Simulation summary

formula  case  theory  remark  result
oxidation of the In–P bond in InP (modeled as the cluster In(OH)₂(H₂O)-PH₂) by H₂O₂ together with H₃O⁺ in water  microsolvated by 3 additional waters, 1 M etchant with its components preassociated, oxidation via a stepwise route  ωB97M-V/SMD//B3LYP-D4  this method missed its lab check; includes the metal's uptake of water; the metal may hold too few waters  electronic energy of the third transition state relative to the separated reactants (In-O forms and In-P breaks) -408.6 kJ/mol
HfO₂(-111) (monoclinic, hydroxylated, 2.3 terminal OH nm⁻² + 2.3 bridging OH nm⁻²)  surface O atom (bonded to 3 Hf, and to Ti of the adsorbate; 1.2 Å below the adsorbate-free surface's top heavy atom) beside intact adsorbed TiF4, surface coverage 0.76 nm⁻²  r2SCAN+rVV10  -  minimum bond distance r_min(O–Hf) 2.24 Å; longest O–Hf bond length 2.27 Å; length of the O-Ti bond to the adsorbed species 2.00 Å
clean Ir(111) single-crystal surface  ordered monolayer of the phosphonic acid C12H24F3O3P (R-PO(OH)2 → RPO3H* + ½ H2, R = 12,12,12-trifluorododecyl), packing density 3.14 molecules/nm², 1 per supercell  optB88-vdW on rev-vdW-DF2 geometries  not checked against measurements; a thicker slab probably binds a little more strongly  energy of reaction per attached molecule starting from the unfunctionalised substrate and the gas (negative if downhill) -2.73 eV
SnF₄ (001) surface  reaction SnH3* + F* + H2(g) → SnH4* + HF(g) at a top Sn atom (originally bonded to 6 F), 1.65 nm² slab cell  rev-vdW-DF2//r2SCAN+rVV10  not checked against measurements; a state may be metastable  ΔE_uptake of the ligand 0.97 eV
a 4-atom Pd cluster on Ag(111)  lowest form found, unreacted with the surface  r2SCAN+rVV10  this method missed its lab check; rests on an intact structure that is metastable against reacting with the surface  energy gain per atom on clustering of isolated adatoms (positive if clustering is favorable) 0.48 eV; detachment energy of one atom to an isolated adatom 0.76 eV; per-atom atomization energy of the supported cluster, to free atoms and the bare surface 3.55 eV; energy cost of dividing into two surface-bound clusters with 2 and 2 atoms 1.06 eV
the gas-phase dissociation MnCp(CO)(SMe2) → Mn(CO)(SMe2) + Cp  -  B2GP-PLYP-D3(BJ)//ωB97X-D3(BJ)  not checked against measurements; spin-contaminated  bond dissociation energy at 0 K 4.03 eV
Ge adatom on Ta(100)  -  PBEsol  not checked against measurements  adsorption energy referenced to the isolated gas-phase atom (negative if bound) -6.361 eV
bilayer of ZrSSe (Se-Zr-S from the bottom) on ZrSSe (S-Zr-Se from the bottom) in AbC BcA stacking  stacking order: bottom → top, anions: uppercase  r2SCAN+rVV10  not checked against measurements  valence band edge E_v at the zone centre relative to the vacuum above the top surface -6.166 eV; layer-projected weight of the valence band maximum (VBM) on layer 1 from the bottom 50 %; layer-projected weight of the valence band maximum (VBM) on layer 2 from the bottom 50 %; vacuum-aligned CBM at M (top-side vacuum reference) -5.205 eV; layer-projected weight of the conduction band minimum (CBM) on layer 1 from the bottom 50 %; layer-projected weight of the conduction band minimum (CBM) on layer 2 from the bottom 50 %